Simulation summary

DFT (r2SCAN) gives YCrF₆ (R-3) a bulk elastic modulus of 11 GPa. DFT (r2SCAN) predicts that NiBeP (F-43m) has a bulk elastic modulus of 169 GPa. DFT (r2SCAN) gives HfNbBe2B2 (P63/mmc) a bulk elastic modulus of 210 GPa. DFT (r2SCAN) gives Li₂CoNi₃Ge₂ (P-4m2) a bulk elastic modulus of 144 GPa. r²SCAN+rVV10 gives K₂HgI₄ (Fd-3m) a bulk elastic modulus of 15 GPa. r²SCAN+rVV10 predicts that AuMo2S4Br (Pmc21) has a bulk elastic modulus of 40 GPa. DFT (r2SCAN) predicts that antiperovskite Ni₃CdC has a bulk elastic modulus of 203 GPa. DFT (r2SCAN) gives CsUO3I (Cmcm) a bulk elastic modulus of 24 GPa. DFT (r2SCAN) gives WOsGe (Pnma) a bulk elastic modulus of 269 GPa. DFT (r2SCAN) gives HfCuSiAs (P4/nmm) a bulk elastic modulus of 136 GPa. DFT (r2SCAN) gives Ta₃ReS₆ (P6₃22) a bulk elastic modulus of 133 GPa. r²SCAN+rVV10 gives TmVTeO₆ (P-42₁m) a bulk elastic modulus of 92 GPa. r²SCAN+rVV10 predicts that Cs₂TlInTe₄ (I-42m) has a bulk elastic modulus of 19 GPa. DFT (PBE) gives DyMg4 (P21/m) (no spin) a bulk elastic modulus of 39 GPa. DFT (PBE) predicts that LaPt (Cmcm) has a bulk elastic modulus of 84 GPa. DFT (r2SCAN) gives In₂SiTe₅ (Imm2) a bulk elastic modulus of 21 GPa. DFT (r2SCAN) gives Ca₂Ir₂Ge (Immm) a bulk elastic modulus of 106 GPa. r²SCAN+rVV10 gives LiAsF6 (R-3) a bulk elastic modulus of 29 GPa. DFT (PBE) gives Cr₅MnB₄ (P4/m) (nonmagnetic calculation) a bulk elastic modulus of 303 GPa. DFT (r2SCAN) gives GdMg (P4/mmm) a bulk elastic modulus of 41 GPa. r²SCAN+rVV10 predicts that cadmium sulfate (Cmcm) has a bulk elastic modulus of 65 GPa. DFT (r2SCAN) predicts that Ti₃TaP₄ (P3m1) has a bulk elastic modulus of 157 GPa. DFT (PBE) predicts that Ho3Ta2B10 (P6/mmm) has a bulk elastic modulus of 217 GPa. DFT (PBE) predicts that NdTiN₂ (R-3m) has a bulk elastic modulus of 191 GPa. DFT (r2SCAN) predicts that CsLiNpSe₂S (Cmcm) has a bulk elastic modulus of 28 GPa. DFT (r2SCAN) predicts that Sc₂CrBe₃ (R-3m) (nonmagnetic calculation) has a bulk elastic modulus of 106 GPa. r²SCAN+U gives ScCrF6 (R32) a bulk elastic modulus of 24 GPa. DFT (r2SCAN) predicts that cubic perovskite barium metasilicate has a bulk elastic modulus of 205 GPa. r²SCAN+U predicts that CoMnO₃(OH) (Pm) has a bulk elastic modulus of 195 GPa. DFT (r2SCAN) gives ordered Ba₀.₅Sr₀.₅Sn₂As₂ (P-6m2) (nonmagnetic calculation) a bulk elastic modulus of 43 GPa. DFT (r2SCAN) predicts that Eu₂YBe₂Si₄ (Cmmm) has a bulk elastic modulus of 82 GPa. r²SCAN+rVV10 predicts that BaNbO(IO₃)₅ (Cc) has a bulk elastic modulus of 39 GPa.